Crystal & Symmetry & Functional & D_calc [g/cm3] & Energy relative to competing phases [meV/atom] & Cohesion energy [eV per atom] \\
\hline
Ba3SrO4 & Pm-3m & r²SCAN & 5.74 & 36 & 5.19 \\
AgSnF6 & P-1 & r²SCAN & 4.86 & -33 & 3.60 \\